DFT results

Task: estimate the r2SCAN+rVV10 result for the (311) surface of BiRh3Te2 (Cmcm).
Answer: work function 4.6 eV

Q: What does optB86b-vdW give for the (001) surface of GaS2 (P-4m2)?
A: The work function is 6.5 eV.

Q: What does r2SCAN meta-GGA give for the (001) surface of Zr2MoMnGe2 (P-4m2)?
A: The work function is 3.1 eV.

Q: What does r2SCAN meta-GGA give for the (110) surface of Zr2W3Re (Pmma)?
A: The work function is 3.9 eV.

Q: What does r2SCAN meta-GGA give for the Na2NiCuAl4Si2(0 0 1) surface (No. 139) (non-spin-polarized)?
A: The work function is 2.3 eV.

Q: What does rev-vdW-DF2 give for a (1 0 1)-oriented surface of In-Bi compound InBi (No. 129)?
A: The work function is 4.2 eV.

Q: What does r2SCAN meta-GGA give for the (101) surface of Rb3Sc8S12 (C2/m)?
A: The work function is 2.8 eV.

Task: estimate the r2SCAN meta-GGA result for a (0001)-oriented surface of titanium gold boride Ti3Au2B4 (No. 164).
Answer: work function 4.0 eV

Q: What does r2SCAN meta-GGA give for a (11-20)-oriented surface of Pt-Bi compound Pt2Bi3 (No. 148)?
A: The work function is 4.1 eV.

Q: What does r2SCAN meta-GGA give for a (3 0 1)-oriented surface of platinum germanide Pt8Ge (No. 139)?
A: The work function is 5.5 eV.

Task: estimate the r2SCAN meta-GGA result for the Bi6Sc5IrTe6O36(01-12) surface (No. 150).
Answer: work function 5.6 eV

Q: What does r2SCAN meta-GGA give for a (1 1 0)-oriented surface of V-W compound VW (No. 227)?
A: The work function is 4.9 eV.

Q: What does r2SCAN meta-GGA give for a (1 2 1)-oriented surface of Re-Pt compound RePt4 (No. 87)?
A: The work function is 5.5 eV.

Q: What does r2SCAN meta-GGA give for the gamma-brass Cu5Zn8(1 0 0) surface?
A: The work function is 4.5 eV.

Q: What does r2SCAN meta-GGA give for a (1 1 0)-oriented surface of scandium hafnium nitride Sc4HfN5 (No. 139)?
A: The work function is 2.3 eV.

Task: estimate the r2SCAN meta-GGA result for a (0 1 0)-oriented surface of strontium lanthanum germanide Sr3La4Ge13 (No. 63).
Answer: work function 1.9 eV

Task: estimate the RPBE result for a (1 3 0)-oriented surface of nickel boride NiB (No. 63) (non-spin-polarized).
Answer: work function 5.1 eV

Q: What does r2SCAN meta-GGA give for the (010) surface of Zr6Zn7Al13 (Cmmm)?
A: The work function is 4.5 eV.

Q: What does r2SCAN meta-GGA give for a (10-17)-oriented surface of calcium lanthanum oxide CaLaO2 (No. 166)?
A: The work function is 2.6 eV.

Task: estimate the r2SCAN meta-GGA result for a (1 1 0)-oriented surface of tungsten silicide WSi (No. 129).
Answer: work function 4.5 eV

Task: estimate the r2SCAN meta-GGA result for the (012) surface of Mg2Cu (Fddd).
Answer: work function 3.8 eV

Q: What does r2SCAN meta-GGA give for the (001) surface of CaCoSi2 (P21/m) (no spin)?
A: The work function is 3.3 eV.

When WSi2 (I4/mmm) is measured, the work function is 4.62 eV.
Q: What does r2SCAN meta-GGA give for a (1 0 1)-oriented surface of tungsten silicide WSi2 (No. 66)?
A: The work function is 4.5 eV.

Task: estimate the r2SCAN+rVV10 result for a (0 0 1)-oriented surface of platinum rhodium selenide Pt3Rh6Se16 (No. 2).
Answer: work function 5.5 eV